Calculated properties

We ran r2SCAN+rVV10 on a neutral F vacancy in rorisite (CaFCl) (P4/nmm) (under +1.2% of biaxial strain in the (001) plane, 24-atom cell, from the pure elements) and found that its defect formation enthalpy ΔH<sub>f</sub> is 7.01 eV. When a neutral O vacancy (V<sub>O</sub>) (site 2 of 8) in Sn<sub>4</sub>CaSr<sub>3</sub>O<sub>12</sub> (Pm) (supercell size: 40 atoms, reference: pure elements) is calculated with r2SCAN+D3(BJ), the defect formation enthalpy ΔH<sub>f</sub> is 4.87 eV. We ran GGA-PBEsol on a neutral H vacancy (V<sub>H</sub>) (2-fold site) in CdBa<sub>2</sub>H<sub>6</sub> (I4/mmm) (supercell size: 36 atoms, reference: pure elements) and found that its defect formation enthalpy ΔH<sub>f</sub> is 0.70 eV. We ran HSE on a neutral Ga vacancy (V<sub>Ga</sub>) (site 3 of 5) in Ga<sub>12</sub>TiY<sub>3</sub> (P4/mmm) (supercell size: 32 atoms, reference: pure elements) (remark: doubtful: it includes the strain energy of another functional's geometry) and found that its defect formation enthalpy ΔH<sub>f</sub> is 0.72 eV. We ran r²SCAN on a neutral Rh vacancy (V<sub>Rh</sub>) in RhCaN (P4<sub>2</sub>/mmc) (supercell size: 24 atoms, reference: pure elements) and found that its defect formation enthalpy ΔH<sub>f</sub> is 2.09 eV. When a neutral In vacancy (site 1 of 2) in In2GaAl4As7 (R3m) (42-atom cell, from the pure elements) is calculated with GGA-PBEsol (remark: doubtful: it relaxed to a cell whose proportions differ from the given one's by over 8%), the defect formation enthalpy ΔH<sub>f</sub> is 2.78 eV. When a neutral Se vacancy (V<sub>Se</sub>) (site 2 of 3) in TiHfSe<sub>3</sub>Te (Pm) (supercell size: 24 atoms, reference: pure elements) is calculated with rVV10, the defect formation enthalpy ΔH<sub>f</sub> is 2.57 eV. When the neutral C interstitial (C<sub>i</sub>) in Au<sub>3</sub>Ba<sub>2</sub>Si (Pmm2) (supercell size: 24 atoms, reference: pure elements) is calculated with GGA-PBEsol, the defect formation enthalpy ΔH<sub>f</sub> is 0.58 eV. When a neutral Sr-on-Pt antisite (Sr<sub>Pt</sub>) in PtIrSr<sub>6</sub> (P-31c) (supercell size: 32 atoms, reference: pure elements) is calculated with r²SCAN, the defect formation enthalpy ΔH<sub>f</sub> is 3.37 eV. When the neutral N interstitial (N<sub>i</sub>) in VB (Pnma) (32-site supercell, μ_V at the V-rich limit) is calculated with PET-OMat-S (machine-learned potential), the defect formation enthalpy ΔH<sub>f</sub> is 1.94 eV. We ran r²SCAN on a neutral O vacancy (site 2 of 4) in alpha-NbO2 (I41/a) (48-atom cell, O-rich) and found that its defect formation enthalpy ΔH<sub>f</sub> is 6.28 eV. When a neutral Pd-on-Co antisite (Pd<sub>Co</sub>) (site 1 of 2) in NiPdCo<sub>4</sub>Fe<sub>6</sub> (P2/m) (supercell size: 24 atoms, reference: pure elements) is calculated with r²SCAN (remark: doubtful: it includes the strain energy of another functional's geometry), the defect formation enthalpy ΔH<sub>f</sub> is 0.92 eV. When a neutral Hf vacancy (V<sub>Hf</sub>) in Pd<sub>6</sub>TaHf (P6<sub>3</sub>/mmc) (supercell size: 48 atoms, reference: pure elements) is calculated with HSE (remark: doubtful: it includes the strain energy of another functional's geometry), the defect formation enthalpy ΔH<sub>f</sub> is 2.65 eV. We ran GGA-PBEsol on a neutral Sc-on-Y antisite (Sc<sub>Y</sub>) in PdScY (P31m) (supercell size: 27 atoms, reference: pure elements) and found that its defect formation enthalpy ΔH<sub>f</sub> is 0.16 eV. When a neutral Sc vacancy (V<sub>Sc</sub>) in Ga<sub>3</sub>Rh<sub>4</sub>Sc (R-3m) (supercell size: 32 atoms, reference: pure elements) is calculated with PET-MAD-S 1.6 (machine-learned potential), the defect formation enthalpy ΔH<sub>f</sub> is 2.91 eV. When a neutral Ga-on-Ge antisite (Ga<sub>Ge</sub>) (site 2 of 3) in GaZn<sub>3</sub>La<sub>2</sub>Ge<sub>4</sub> (P-4m2) (supercell size: 30 atoms, reference: pure elements) is calculated with WC (remark: doubtful: it includes the strain energy of another functional's geometry), the defect formation enthalpy ΔH<sub>f</sub> is -0.16 eV.